Simulation summary

Formula & Space group & Case & Theory & Remark & Result \\
\hline
AlClF2* → AlClF* + F* on Al/Ru-terminated RuAl(110) & - & - & optB88-vdW//rev-vdW-DF2 & this method puts whole depositions too far uphill & surface reaction energy ΔE, each adsorbate in its own cell 0.58 eV \\
a single Co adatom on Ti(0001) under 3% of biaxial compression & - & - & r2SCAN+rVV10 & this method missed its lab check on metal adatoms; probably depends on the cell's size; functionals disagree on its spin; the clean slab's structure differs between functionals & adsorption energy referenced to the isolated gas-phase atom (negative if bound) -4.313 eV \\
zinc-blende ZnS & F-43m & Ag on Zn's site next to Na on Zn's site, in its lowest form at each charge & DD-r2SCAN & not checked against measurements & Ω_rel at q = 0 20.6 Å^3; lowest (most negative or least positive) strain derivative of the formation energy among defect orientations, (001) biaxial tension, q = 0 -124 meV/%; largest (most positive or least negative) strain derivative of the formation energy among defect orientations, (001) biaxial tension, q = 0 2 meV/%; strain derivative of the defect formation energy for uniaxial stress along [110] (tensile strain positive), charge state 0, minimum over defect orientations -78 meV/%; highest slope of formation energy vs. tensile strain among defect orientations, uniaxial stress along [110], charge 0 46 meV/% \\
amorphous In-Ga-Zn oxide (In:Ga:Zn = 1:3:6) & - & Zn atom (bonded to 4 O; 2.20 Å from the defect) at interstitial H (charge -1; as a hydroxyl; nearest metals Zn at 2.2 Å, Zn at 2.4 Å, Ga at 2.4 Å, Zn at 2.7 Å and Zn at 2.8 Å) & DFT-r2SCAN & not checked against measurements; a learned potential made the glass; metals trap two of the electrons, and in HSE06 such forms are almost never as stable as charge +1; includes a lasting rearrangement of the glass; without the cell's charged background, about 0.2 eV higher per unit of positive charge; with the core hole its sign may differ & Zn 1s binding energy shift without final-state effects, relative to the Zn average in the defect-free film 0.26 eV; Zn 1s binding energy shift in the initial-state approximation, relative to the same atom without the defect -0.03 eV \\
O vacancy in the interfacial region of orthorhombic Hf0.5Zr0.5O2(100) on amorphous Al2O3 & - & at a depth of 5.1 Å in amorphous Al2O3 from interface 1, 3-fold coordinated by Al & DFT-HSE06 & one site in one model; a metastable level; this method missed its lab check & trap level Et(+1/0) referenced to EV of orthorhombic Hf0.5Zr0.5O2 4.30 eV; E_CBM(orthorhombic Hf0.5Zr0.5O2) − ε(+1/0) 1.27 eV; E(+1/0) − EV, with EV of amorphous Al2O3 3.78 eV; trap level (+1/0) below EC of a-Al2O3 1.66 eV \\
β-Ga2O3 & - & Zr–Zn complex (Zr(Ga)–Zn(Ga)), charge +1, spin 1/2, on the Ga site with 4 O at a mean 1.84 Å and the Ga site with 6 O at a mean 2.00 Å, about C1 symmetry, nucleus: Zr with 6 O at 1.97 to 2.21 Å, part of the defect, 4.67 Å from the atom with the most spin & r2SCAN on HSE06 geometries & the isotropic part is numerically unsure by about 3 MHz; the isotropic part lacks core polarization; in a test radical the isotropic part was over 25% off the all-electron value & ⁹¹Zr isotropic hyperfine coupling constant 0.14 MHz \\
gas-phase protolysis Pt(CH3)3Cp + N2H4 → Pt(NH2NH)(CH3)3 + CpH & - & - & ωB97X-D3(BJ) & - & reaction entropy change ΔS at 298 K and a pressure of 1 bar 7.2 J/(mol K); zero-point energy correction to the reaction enthalpy -5.1 kJ/mol \\
SiH2(SiH3)-H + H2O2 + HF reaction in water oxidizing the Si-H bond (silicon cluster model) & - & single-step oxidation, alternative to the lowest path found, 3 added explicit waters, 1 M preassembled etchant & ωB97M-V/SMD//B3LYP-D4 & this method missed its lab check & largest free energy barrier at 25 °C measured from the reactants or any preceding minimum 141.9 kJ/mol \\
adsorbate-free Ir(111) & - & band of the rock of CH2 bonded to C and Ir (mixed with the skeletal bend at C bonded to three C and Ru; twist of CH2 bonded to C and Ir; one mode per cell) at the reacting site after the step Ru(EtCp)2 → C14H17Ru* + H* (Ru(EtCp)2 dissociates at a C-H bond of an ethyl's CH3), in-plane cell area of 1.0 nm² & r2SCAN+rVV10 & not checked against measurements; the product may have lower forms & IR intensity per cell with the field normal to the surface 0.0 km/mol \\
exchange reaction W(CH3)3Cl3(g) + Al(CH3)3(g) → W(CH3)4Cl2(g) + Al(CH3)2Cl(g) & - & - & PBE0-D3(BJ)//ωB97X-D3(BJ) & not checked against measurements & ΔrH(298 K) -56.9 kJ/mol \\
zero-bias MIM junction of FE Hf0.5Zr0.5O2(111) (Pca2_1) with Ru(0001) on both sides & - & 6 cation planes thick, ordered alloy, hcp Ru strained to fit the film, abrupt single-domain model, polarization counted from cubic fluorite, with Pt in place of the metal of the electrode's first plane at its top interface, polarized toward the top interface, at the interface that the polarization points toward & r2SCAN+rVV10 & not checked against measurements & number of contacts per unit area between film O and electrode Pt atoms 4.4 per nm²; shortest O(film)–Pt(electrode) distance 2.11 angstrom; mean separation of film O and electrode Pt atoms in contact across the interface 2.12 angstrom; number of contacts per unit area between film Hf and electrode Pt atoms 13.3 per nm²; shortest Hf(film)–Pt(electrode) distance 2.94 angstrom; mean separation of film Hf and electrode Pt atoms in contact across the interface 3.32 angstrom \\
Li substituted at the Ta position in non-crystalline Cu50Ta50 & - & mean value over the sites sampled & DFT-r2SCAN & not checked against measurements; a learned potential made the glass; only 1 site gave a value; sites were chosen for an easy hop of the host's atom & Eb(solute–V_Ta), neighbouring pair, positive for attraction 0.37 eV \\
reaction Ti(CH3)Cp2* → Ti(CH3)(Cp)* + (Cp)* on N/Ti-terminated TiN(100) & - & - & optB88-vdW//rev-vdW-DF2 & this method puts whole depositions too far uphill & surface reaction energy ΔE, each adsorbate in its own cell -0.10 eV \\
fluorinated anatase TiO2(101), with 5.2 terminal F and 5.2 bridging F per nm² & - & C atom (bonded to H, N and C; one of 2 alike) of intact adsorbed pyridine, coverage 0.86 per nm² & HSE06 ΔSCF on r2SCAN+rVV10 geometries & its lab check passed, but had no case like this & C 1s binding energy (referenced to the vacuum level of the adsorbate-free surface, calibrated to one measured line) 292.29 eV \\
substitutional nitrogen (N_O) with additional hydrogen near the a-HfO2/a-In3GaZn2O8 heterointerface & - & a-In3GaZn2O8 side of interface 1, d = 2.6 Å & DFT-HSE06 & one site in one model; the passivant doesn't stay bonded at the defect & net spin moment of the cell at charge +5 1 μ_B; largest Hirshfeld atomic magnetic moment, on N, in charge state +5 0.56 μ_B \\
C at a subsurface interstitial site of the Ni/Si-terminated NiSi(010) surface & - & lattice setting b < a < c, 1.7 × 10¹⁴ C atoms/cm², most stable site at depth ≤ 2.15 Å & BEEF-vdW on rescaled rev-vdW-DF2 geometries & the same calculation in rev-vdW-DF2 missed its lab check on pure metals; a host atom moved far off its site & absorption energy E_abs (C from gaseous CH4 minus 2 H2, negative values exothermic) 2.52 eV; ΔE vs. C(ads) 0.69 eV \\
CH3CH2I* → CH3CHI* + H* on Rh(111) with 2.5 Me-amd per nm² & - & 1.57 nm² cell, Me-amd: N,N'-dimethylacetamidinate & RPBE//rev-vdW-DF2 & not checked against measurements & surface reaction energy ΔE, each adsorbate in its own cell 1.51 eV \\
TaP & #109 & unsupported (001) film with a thickness of 2.85 nm, made, Ta-terminated upper face, dissimilar lower face, 20 atomic layers, 300 K, current flow along the in-plane <100> axis of lower conductance & PBEsol + non-self-consistent spin-orbit coupling on rescaled r2SCAN geometries & not checked against measurements; functionals differ widely on its moments & conductance per unit width in the ballistic limit 8.97 G₀/nm; area-specific ballistic conductance G_bal/A 0.245 ×10¹⁵ S/m²; conductance per unit cross section relative to bulk in the ballistic limit 6.86; conductivity relative to bulk at the same constant relaxation time 5.47 \\
gaseous Ga(MeCp)Me & - & name: methyl(methylcyclopentadienyl)gallium & binary-encounter-Bethe (BEB) theory on Hartree-Fock orbitals with an ωB97M-V threshold & this method missed its lab check & total electron-impact ionization cross section at the peak 19.9 Å² \\
W(110) surface reaction step WCl6(s) + AlH3(s) → WCl5(s) + AlH3Cl(s), with (s) denoting an adsorbed surface species & - & - & harmonic transition-state theory on r2SCAN+rVV10//rev-vdW-DF2 & the same calculation in rev-vdW-DF2 missed its lab check on barriers; close to its periodic image, so may depend on the cell's size; the path may rise further; only an estimate, as no saddle converged; further bonds break past the saddle & base-10 logarithm of the per-site forward rate constant in s⁻¹ at 200 °C and unit coverages 6.6; base-10 logarithm of the per-site forward rate constant in s⁻¹ at 300 °C and unit coverages 7.4; base-10 logarithm of the per-site forward rate constant in s⁻¹ at 400 °C and unit coverages 7.9; log10 of the reverse rate constant in s⁻¹ at 300 °C, per site at unit coverages -27.5 \\
NiSi2 & #225 & randomly distributed Al_Si substitutional defects, defect-to-lattice-site ratio 5.8:100, corresponding to 9% of the silicon positions & DFT-PBEsol & - & smallest nearest-neighbour separation between aluminum atoms 2.69 angstrom; shortest Al–Ni distance 2.34 angstrom; shortest Al–Si distance 2.65 angstrom; smallest nearest-neighbour separation between nickel atoms 3.67 angstrom; shortest Ni–Si distance 2.27 angstrom; smallest nearest-neighbour separation between silicon atoms 2.64 angstrom \\
amorphous hydrogenated silicon with 10 at.% hydrogen content (simulated as H12Si108) & - & reaction Si-Si + H2S → Si-SH + H-Si of one molecule with one Si-Si bond, at one 2.35 Å bond selected for its low-energy transition state, attacked Si coordinated to 4 Si, leaving Si to 4 Si at 99°, 104° and 119° to that bond & r2SCAN on r2SCAN+rVV10 geometries & not checked against measurements; a learned potential made the glass; some cells of the glass have a lower form & energy of the unreacted molecule adjacent to the bond vs. the isolated molecule and guest-free glass 0.02 eV \\
uncovered (110) surface of GeO2 with the rutile structure & - & ordered monolayer of the phosphonic acid C4H11O3P (R-PO(OH)2 → RPO3H* + H*, R = butyl, H* on a surface anion), coverage 4.2 molecules nm⁻², 3 per surface cell & rev-vdW-DF2 & this kind of calculation missed its lab check; sensitive to the slab's thickness; such changes were mostly too negative; not every molecule is bonded to the surface; protons moved, so the layer isn't quite the equation's product & change in work function after coating, taken as the vacuum-level step with band bending neglected -2.65 eV \\
the gas-phase ligand exchange Ti(CH3)3I + Al(CH3)3 → Ti(CH3)4 + Al(CH3)2I & - & - & PBE0-D3(BJ)//ωB97X-D3(BJ) & not checked against measurements & ΔrH(298 K) 28.2 kJ/mol \\
Zn/W co-substituted ZrO2 (monoclinic, P21/c) with cation fractions of 6.25% and 6.25%, respectively & - & σ = 0, single SQS configuration, Zr28Zn2W2O64 & r2SCAN+rVV10 & - & average dynamical charge of Zn, Born (transverse) 2.59 e; average dynamical charge of Zr, Born (transverse) 5.33 e; average dynamical charge of W, Born (transverse) 6.90 e; average dynamical charge of O, Born (transverse) -2.63 e \\
4H-SiC(11-20) with all other sites capped by H & - & reaction H(g) + CH3* → CH4(g) (abstraction by a radical) at a surface Si atom, neighbouring C atom carrying H, lateral cell area 1.07 nm² & HSE06-D3(BJ)//r2SCAN+rVV10 & not checked against measurements & adsorption energy of the reactant before it reacts (negative values mean binding) -0.01 eV; reaction energy from separated reactants to adsorbed products, before desorption -1.05 eV; energy cost of desorbing the gaseous product from the surface 0.16 eV \\
one Co atom inserted into a silicon-rich a-SiN:H network containing 13% hydrogen & - & charge +1, Fermi level at the gap centre, ⟨lowest-energy site⟩ averaged over the simulation cells & HSE06 on r2SCAN geometries & not checked against measurements; the glass is a bond-switching model; the glass settled further in some cells; this method may prefer other sites & formation energy with μ_Co set to the energy of an isolated Co atom -2.11 eV \\
Zn_6 cluster on an h-BN monolayer & - & most favorable adsorption geometry found, cluster unreacted with the surface & rev-vdW-DF2 & the same calculation in r2SCAN+rVV10 missed its lab check; a larger cell may hold a lower, longer shape & per-atom dissociation energy of the supported cluster into isolated adatoms 0.14 eV; energy to remove one atom from the cluster as an isolated adatom 0.15 eV; energy per atom relative to the bulk metal 0.84 eV; E_bind per atom, free-atom reference (positive = stable) 0.26 eV; energy required to break up into separate 4- and 2-atom clusters on the surface 0.26 eV; energy required to break up into separate 3- and 3-atom clusters on the surface 0.48 eV \\
clean 2×1-reconstructed Si(001) surface & - & gain peak (mostly the Si-H stretch of SiH2 bonded to Cl and Ge; the higher in wavenumber of 2 such) in the infrared difference spectrum (after less before, reacting groups only, field normal to the surface, 20 cm-1 line width) of the step SiH3Cl(g) → SiH2Cl* + H* (at the two atoms of one dimer (bare Si and bare Ge)), in-plane cell area of 2.4 nm² & r2SCAN+rVV10 & the product may have lower forms & ω_harm 2231 cm-1 \\
the reaction HfCp2Cl2* → Hf(cyclo[CCHCHCHCH])CpCl2* + H* on Si-terminated HfSi(210) (axes b < c < a) & - & - & rev-vdW-DF2 & - & TS C···H distance (bond cleavage) 1.52 angstrom; magnitude of the TS imaginary frequency with the slab atoms held fixed 975 cm-1; total net Bader charge of the adsorbed species in the TS geometry -0.86 e; zero-point vibrational energy correction to the forward reaction barrier -0.18 eV \\
amorphous Al2O3 film on amorphous InGaZnO4 & - & In atom (bonded to 5 O at 2.04 to 2.43 Å; 3.5 Å from the defect's centre; 0.5 Å into the amorphous InGaZnO4 from the interface) at an O vacancy with added S (charge +6; 0.9 Å into the amorphous InGaZnO4 from the interface) in a stack & HSE06 ΔSCF & atoms' shifts narrowly missed their lab check; one small model of the interface; includes a wider rearrangement of the stack; an unsure alignment; atoms move off their sites & In 3d core-electron binding energy shift (ΔCEBE), zeroed at the interior average of the amorphous InGaZnO4 film without the defect 1.36 eV \\
Bi3SbTe6 & #166 & Ge substitutional on Te (Ge(Te)), ordered alloy, 6c site with 3 Bi nearest neighbors at an average distance of 3.07 Å & DFT-HSE06 & - & shortest Ge–Te bond length, q = +4 2.75 angstrom; Ge off-site displacement, q = +4 1.53 angstrom; shortest Ge–Bi bond length, q = -2 2.87 angstrom; Ge off-site displacement, q = -2 0.26 angstrom \\